DFT-HSE06 predicts that C4H8Cl2NpO3 (001) (#15) (HCl-terminated, with H beneath, from the bulk band edges) has an ionization potential (IP) of 8.49 eV. r²SCAN+U predicts that the (100) surface of KV(SO4)2 (C2/m) (ending in O over O) has a surface energy σ of 0.54 J/m2. DFT-r2SCAN predicts that the (011) surface of NaH3Se2O6 (P21/c) (ending in H over Se, O, O and H, from the bulk band edges) has a conduction band minimum below the vacuum level of 2.17 eV. r²SCAN with HSE06 band edges gives Al(Zn) in ZnAu2F8 (#14) (remark: further charges may be stable) a free-to-bound emission linewidth at 300 K (hole capture in charge state 0) of 0.37 eV. r²SCAN with HSE06 band edges gives Cl(O) in Sn(SO3)2 (stannic sulfite) (#14) (Wyckoff 4e, fractional coordinates (0.09, 0.08, 0.75), defect formation energy minimized over allowed chemical potentials) a defect formation energy at mid-gap of 1.77 eV. DFT-r2SCAN gives the (001) surface of Y3Mg2Ir2PdZn (Amm2) (ending in Zn over 2 Y) an electron work function of 2.95 eV. r²SCAN with HSE06 band edges gives H(i) in Ag2Ga2SeS3 (#5) (in the growth regime where the defect forms most readily) a defect formation energy at mid-gap of 1.38 eV. DFT-r2SCAN predicts that the (010) surface of La2RhCuZn4 (Amm2) (ending in La2RhCuZn4 over La2RhCuZn4) has an electron work function of 3.34 eV.